DFT results

cristobalite-like germanium diselenide (I-42d), Gd substitutional on Ge by r2SCAN+rVV10 -> number of unpaired electrons outside 4f shells in charge state +1 0.0, number of unpaired electrons outside 4f shells in charge state 0 1, number of unpaired electrons outside 4f shells in charge state -1 0.0
an extra Cu atom in amorphous Si3N4, charge +1, mean over cells' lowest sites by DFT (r2SCAN) (remark: a learned potential made the glass; the guest binds to a flaw of the glass in some cells) -> net Bader charge of Cu 0.60 e, total magnetisation 0 μB